Simulation summary

At the transition-state theory on r²SCAN+rVV10 level, the etch step (*Si)3SiF + HCl(g) → (*Si)2SiClF + *SiH (HCl breaking the Si-Si back bond) on Si(111) with one H on each top Si atom (simulation cell with a 1.15 nm² cross-section parallel to the surface) (remark: this method missed its lab check on barriers) shows a log10 of the rate of passing over the activation barrier in s⁻¹ per available site, gas reactant at 1 Torr, 25 °C of -22.7, a log10 of the rate of passing over the activation barrier in s⁻¹ per available site, gas reactant at 1 Torr, 250 °C of -11.7, a log10 of the rate of passing over the activation barrier in s⁻¹ per available site, gas reactant at 1 Torr, 600 °C of -5.7, a log10 of the surface reaction rate constant in s⁻¹ at 25 °C, from the adsorbed state of -16.5 and a log10 of the surface reaction rate constant in s⁻¹ at 250 °C, from the adsorbed state of -4.3. At the transition-state theory on r²SCAN+rVV10 level, the reaction O-SiHMe2* + H2O → O-SiMe2(OH)* + H2 (co-reactant's ligand exchange; following O-H* + SiH2Me2 → O-SiHMe2* + H2; the grafted Si is bonded to one O of the surface) on a-SiO2 with 4.1 OH/nm² (cell cross-section 1.45 nm² parallel to the surface) (remark: this method missed its lab check on barriers; one patch of a glass that a learned potential made) shows a log10 of the gas-surface reaction rate in s⁻¹ per free site at a reactant gas pressure of 1 Torr and 100 °C of -8.0, a log10 of the gas-surface reaction rate in s⁻¹ per free site at a reactant gas pressure of 1 Torr and 200 °C of -6.2, a log10 of the gas-surface reaction rate in s⁻¹ per free site at a reactant gas pressure of 1 Torr and 300 °C of -5.1, a log10 of the gas-surface reaction rate in s⁻¹ per free site at a reactant gas pressure of 1 Torr and 400 °C of -4.2, a log10 of the surface reaction rate constant in s⁻¹, starting from the adsorbed state, at 100 °C of -4.1 and a log10 of the surface reaction rate constant in s⁻¹, starting from the adsorbed state, at 200 °C of -1.1. According to transition-state theory on HSE06-D3(BJ)//r²SCAN+rVV10 with a ωB97M-V cluster correction, the reaction SbH3(g) → SbH2* + H* (dissociative adsorption) at the two atoms of one dimer (bare Ge and bare Ge) on otherwise H-covered Ge(001) with a (2×1) reconstruction (cell cross-section 2.56 nm² parallel to the surface) (remark: r2SCAN+rVV10 missed its lab check on barriers) has a log10 of the gas-surface reaction rate in s⁻¹ per free site at a reactant gas pressure of 1 Torr and 300 °C of 2.4, a log10 of the gas-surface reaction rate in s⁻¹ per free site at a reactant gas pressure of 1 Torr and 400 °C of 2.4, a log10 of the gas-surface reaction rate in s⁻¹ per free site at a reactant gas pressure of 1 Torr and 500 °C of 2.3, a log10 of the surface reaction rate constant in s⁻¹, starting from the adsorbed state, at 300 °C of 5.7, a log10 of the surface reaction rate constant in s⁻¹, starting from the adsorbed state, at 400 °C of 6.6 and a log10 of the surface reaction rate constant in s⁻¹, starting from the adsorbed state, at 500 °C of 7.3. At the transition-state theory on HSE06-D3(BJ)//r²SCAN+rVV10 level, the reaction AsH3(g) + Cl* → AsH2* + HCl(g) (exchange with a surface group; the two bonds swap partners) at a surface Ge atom next to Si on Cl/Si(001)-(2×1) surface (calculated in a cell of 2.36 square nanometers) (remark: not checked against measurements) shows a log10 of the pseudo-first-order rate constant (s⁻¹) for reaction of a free site with the gas at 1 Torr and 400 °C of -1.7, a log10 of the pseudo-first-order rate constant (s⁻¹) for reaction of a free site with the gas at 1 Torr and 600 °C of -0.6, a log10 of the pseudo-first-order rate constant (s⁻¹) for reaction of a free site with the gas at 1 Torr and 800 °C of 0.1, a log10 of the pseudo-first-order rate constant (s⁻¹) for reaction of a free site with the gas at 1 Torr and 1000 °C of 0.6 and a base-10 logarithm of the forward reaction rate constant (s⁻¹) from the adsorbed complex at 400 °C of 5.9.